| formula | space group | system | measured | functional | remark | result |
|---|---|---|---|---|---|---|
| PtNiCu2Al6 | P3m1 | - | - | TM | doubtful: it includes the strain energy of another functional's geometry | formation energy -0.44 eV per atom |
| Mn2CoInN | P4/mmm | -2% biaxial strain in the (001) plane | - | hybrid DFT (HSE06) | - | theoretical band gap 0.00 eV |
| NbSn₂S₃Se₃ | #146 | external pressure of 2 GPa | - | r2SCAN+rVV10 | - | theoretical band gap 0.00 eV |
| CsK2I3 | P-3m1 | - | - | CAM-B3LYP | - | theoretical band gap 7.48 eV |
| Hf-Zr-Rh compound Hf₅ZrRh₄ | #123 | - | - | optB88-vdW | - | density of states within about 0.2 eV of the Fermi level 0.780 states/eV per atom |
| Sb2SSeTe | C2/m | - | - | PET-OMat-S+D3(BJ) (machine-learned potential) | - | bulk modulus 29 GPa |
| Nb2MoO8 | Cmm2 | - | - | DFT (PBEsol) | - | lowest optical phonon at the zone centre (negative if imaginary) -275.8 cm⁻¹; onset of strong absorption (10 per μm) 2.661 eV; reflectance at 589 nm 24.98 %; refractive index at 589 nm 2.998; extinction coefficient at 589 nm 0.025; refractive index at 193 nm 1.543 |
| zinc telluride ZnTe | #181 | external pressure of 4 GPa | ZnTe (F-43m) at ambient pressure: hole mass 0.68 m_e | DFT (r2SCAN) | - | hole mass (harmonic mean over directions) 0.302 m_e |
| TiMo₃S₂Te₆ | #156 | external pressure of 4.5 GPa | - | rev-vdW-DF2 | - | theoretical band gap 0.00 eV |
| Li2RaPbSe4 | I-42m | - | - | DFT (PBEsol) | - | elastic Debye temperature 179.6 K |
| manganese palladium oxide MnPdO₄ | #14 | - | - | DFT (r2SCAN) | - | magnetic moment 0.00 μB per atom |
| Ta-Ag-Cu compound TaAgCu | #129 | - | - | TM | doubtful: it includes the strain energy of another functional's geometry | formation energy 0.09 eV per atom |
| Ti₁₀ON | #2 | - | - | DFT (PBEsol) | - | volume 14.5 Å³ per atom |
| CaLaPTe | #160 | - | - | DFT (LDA) | - | volume 28.3 Å³ per atom |
| SiSn | #186 | - | - | DFT (r2SCAN) | - | volume 27.2 Å³ per atom |
| barium copper nickel phosphide Ba₂CuNi₃P₈ | #115 | -2.4% [110] uniaxial strain | - | DFT (r2SCAN) | - | mean transverse strain 0.794 % |